| Crystal | Space group | System | Theory | Electron band mass [mₑ] |
|---|---|---|---|---|
| Zn3SeTe2 | P3m1 | -1% biaxial strain in the (0001) plane | r²SCAN | 0.13 |